Computed values

| formula | symmetry | case | experiment | functional | remark | result |
|---|---|---|---|---|---|---|
| gaseous GeCl(OH)2 | - | name: chlorodihydroxogermanium | - | ωB97X-D3(BJ) | - | net atomic charge of germanium in the Hirshfeld scheme 0.45 e; net atomic charge of chlorine in the Hirshfeld scheme -0.18 e; Hirshfeld group charge of each hydroxido ligand -0.14 e; unpaired spin population on germanium from Hirshfeld analysis 0.60; unpaired spin population on chlorine from Hirshfeld analysis 0.15; integrated spin density per hydroxyl ligand (Hirshfeld partitioning) 0.12 |
| Pd at the Se site of monolayer PdSe2 in the pentagonal phase (free-standing) | - | - | - | hybrid DFT (HSE06) | a hybrid suits the metal reservoir poorly; not checked against measurements | formation energy when neutral (from fcc Pd and solid Se) 1.86 eV; defect formation energy in the neutral charge state, Se-rich limit 3.16 eV; defect formation energy in the neutral charge state, Pd-rich limit 1.21 eV |
| loss of one Cl atom from adsorbed BCl2 to the Mo(110) surface, leaving BCl* and Cl*, at a boron precoverage of 23.2 atoms per nm² | - | 1.12 nm² cell | - | r2SCAN+rVV10//rev-vdW-DF2 | the same calculation in rev-vdW-DF2 missed its lab check on clean surfaces' barriers | energy barrier for the surface reaction from the adsorbed initial state 0.26 eV; reverse barrier height, E_b,rev, from products at infinite separation on the surface 1.11 eV; transition-state energy relative to that on the clean surface, both referenced to the gas phase 0.90 eV |
| interstitial oxygen at an asymmetric 22° grain boundary in hexagonal close-packed ruthenium, boundary planes (10 -9 -1 7)/(5 -11 6 7) | - | site ranked 1 of 136 from the most stable by a learned potential, 0.84 solute atoms per nm² | - | DFT-PBEsol | not checked against measurements | segregation energy E_seg, referenced to the lowest-energy site in bulk Ru (negative means segregation is favorable) -2.46 eV |
| gas-phase oxidative addition Rh(C2H4)(acac) + CH3CH2I → Rh(C2H4)(C2H5)(acac)I | - | acac: acetylacetonate | - | PBE0-D3(BJ)//ωB97X-D3(BJ) | the same calculation in ωB97M-V missed its lab check on transition metals' reaction enthalpies | reaction enthalpy ΔH_r (298 K) -145.8 kJ mol⁻¹ |
| AgSbTe2 | P4/mmm | r2SCAN structure | - | r2SCAN + spin-orbit coupling + Boltzmann transport with a constant mean free path | not checked against measurements; without dispersion, so weakly bound layers or chains may lie too far apart; the lattice has imaginary phonons at 295 K in one or more functionals | Δρ_⊥/ρ_0 (orbital, averaged over three axes, Bλ = 100 T·nm) 5.6 %; Δρ_⊥/ρ_0 (orbital, averaged over three axes, Bλ = 1000 T·nm) 190 %; orbital Δρ_∥/ρ_0 averaged over three axes at Bℓ = 100 T·nm 2.0 %; orbital Δρ_∥/ρ_0 averaged over three axes at Bℓ = 1000 T·nm 38 % |
| clean Si(111)-2×2 with adatoms | - | band of the antisymmetric Si-H stretch of SiH3 bonded to Si (2 modes per cell) at the reacting site after the step SiH4(g) → SiH3* + H* (at an adatom and the nearest rest atom (bare Si and bare Si)), 1.5 nm² cell | - | DFT-PBEsol | the product may have lower forms | intensity-weighted centroid of the harmonic frequencies 2137 cm^-1 |
| a-HfO2 with an OH site density of 6.7 sites/nm² | - | tetrakis(tert-butoxo)hafnium adsorbed on a full inhibitor layer of ethanol (bound by EtOH + OH* → C2H5O* + H2O; 5.9 per nm²), less one molecule per cell,, 1.19 nm² cell | - | transition-state theory on r2SCAN+rVV10 | not checked against measurements; crowded by its periodic images; one patch of a glass that a learned potential made; with estimated vibrations | log10 of the pre-exponential for desorption of the adsorbed molecule without reaction, in s⁻¹, at 250 °C 20.8 |
| WSi2(102) | I4/mmm, #139 | outer planes as cut: W/Si/Si/W at depths of 0.0/0.4/0.8/1.2 Å, axes: 3.2 × 3.2 × 7.9 Å | WSi2 (I4/mmm): work function 4.62 eV | rev-vdW-DF2 | not checked against measurements | work function 4.41 eV |
| O2 adsorbed on the Ir(111) surface with 1.9 preadsorbed acetylacetonate ligands per nm² | - | 1.61 nm² cell, acac: acetylacetonate | - | rev-vdW-DF2 | an adsorbed state may be short-lived | net Bader charge of the adsorbate -0.81 e; adsorption-induced work function change 0.13 eV; highest harmonic wavenumber of the adsorbate 612 cm^-1 |
| solid Zn4(C4H10NO)3(OMe)(Me)4 (C4H10NO has SMILES CCN([O-])CC) | - | molecular crystal, space group R3, 1 formula unit per primitive cell | - | PBE0-D4//rev-vdW-DF2 | the same calculation in rev-vdW-DF2 missed its lab check on differences between like compounds | static energy of sublimation ΔE_sub, phonons and molecular vibrations excluded 120.8 kJ mol⁻¹; enthalpy change on sublimation at 298 K 117.5 kJ mol⁻¹; D4 London dispersion contribution to the sublimation energy (no vibrations) 140.4 kJ mol⁻¹ |
| the reaction Co(CO)3* → Co(CO)2* + CO* on Si-terminated CoSi2(111) | - | - | - | harmonic transition-state theory on rev-vdW-DF2 | this method missed its lab check on barriers; no saddle, as the path falls straight to the products | log10 of the forward rate coefficient in s⁻¹ at 200 °C 9.8; log10 of the forward rate coefficient in s⁻¹ at 300 °C 10.2; log10 of the forward rate coefficient in s⁻¹ at 400 °C 10.4; log10(k_rev/s⁻¹) at 300 °C, per site at unit coverages 1.4 |
| MgCl2(10-14) | - | reaction Mg* + 2 Cl* + N2H4(g) → Mg vacancy + MgCl2(N2H4)(g) at a top Mg atom (originally bonded to 5 Cl), 1.56 nm² cell | - | ωB97M-V//r2SCAN+rVV10 | not checked against measurements | overall reaction energy, normalized per atom removed 2.05 eV |
| Cl⁻ + WF3Cl⁺ ion-pair channel of gas-phase WF3Cl2 under electron impact | - | - | - | PBE0-D3(BJ)//ωB97X-D3(BJ) | not checked against measurements | reaction threshold energy from thermochemistry at 0 K 8.38 eV |
| surface-fluorinated monoclinic ZrO2(-111) (F coverage: 18.0 atoms/nm²) | - | reaction Zr* + PMe3(g) → Zr(PMe3)* at a top Zr atom (originally bonded to already come out onto the surface, 6.4 Å from its site, and has 6 F), in a rebuilt form of the surface, 1.33 nm² cell | - | r2SCAN+rVV10 | not checked against measurements; a state may be metastable; the surface has many rebuilt forms, and lower ones may exist; the surface is metastable, as it has a lower form | reaction energy of the ligand's uptake -1.38 eV |
| InAs (F-43m) with Si on 3.7% of the As sites (6.6×10²⁰ cm⁻³) | - | periodic array of neutral dopants, at the undoped r2SCAN+rVV10 lattice | - | DFT (r2SCAN) | not checked against measurements | mean normal strain (ε_xx + ε_yy + ε_zz)/3 on freeing the cell -0.036 %; solute lattice expansion coefficient (linear strain per solute number density) -0.55 Å3; calculated shift in band-gap energy when only the dopants' lattice strain is included 0.006 eV |